ordered PbTe₀.₂₅Se₀.₇₅ (Pm3̄m, no. 221), under uniaxial strain of -1.2% in the [111] direction / PBEsol / elastic strain energy 0.414 meV per atom / uniaxial stress σ (positive in tension) -0.395 GPa
SrBiTe₂F, freestanding sheet / HSE06@PBE / theoretical minimum direct band gap 0.928 eV
CuPF₄ (Cmmm, no. 65), P = 12 GPa / PBEsol / mean atomic volume 11.2 Å³ per atom
cubic CsCdCl₃ (Pm3̄m, no. 221), (001)-plane biaxial strain: +2% / PBEsol / elastic strain energy 4.215 meV per atom / direction-averaged in-plane stress σip (positive for tension) 1.276 GPa
Ag3CdNiSe4 (P-43m) / SCAN / total magnetic moment per atom 0.13 μ_B/atom
TaWN₂ (Pmm2, no. 25), (010)-plane biaxial strain: +1% / PET-OMat-S (machine-learned potential) / elastic strain energy 4.701 meV per atom / direction-averaged in-plane stress σip (positive for tension) 6.739 GPa
ordered GaAs₀.₅Sb₀.₅ (P3m1, no. 156) / PBE / E_f -0.22 eV/atom
Bi₂CoAlO₆ (Pmm2, no. 25), -2.4% biaxial strain in (001), no Poisson relaxation / rev-vdW-DF2 (remark: not the ground state) / largest single-site spin moment (m_max) 2.816 μB / elastic strain energy 16.43 meV per atom / direction-averaged in-plane stress σip (positive for tension) -8.715 GPa
FeCoPt₂ (Fm3̄m, no. 225) / PBEsol (remark: not the ground state; doubtful) / near-Fermi-level density of states (DOS, window half-width ≈ 0.2 eV) 1.457 states/eV per atom / ⟨vF⟩ 2.438 10⁵ m/s / spin polarization ratio near the Fermi energy -81.12 %
MgCd₄ZnTe₆ (Cm, no. 8) / PBE / reciprocal of the direction-averaged inverse hole effective mass 0.195 m_0
tetragonal ZrOS (P4/nmm, no. 129), (001)-plane biaxial strain: -1% / PBE / strain along the (001) plane normal 0.799 %
MgZnO2 (Pmn21), -2% biaxial strain in the (001) plane / PBEsol / electron band mass 0.27 m_0